Calculated properties

F6 Li1 Rb1 Te1 (space group P312) by HISS -> frequency of the lowest Γ-point optical mode (negative values denote imaginary frequencies) -182.1 1/cm
Mg3TaN3 (space group Cmcm), +2% biaxial strain in the (100) plane, other dimensions held by MACE-MPA-0 (machine-learned potential) -> frequency of the lowest Γ-point optical mode (negative values denote imaginary frequencies) 34.28 1/cm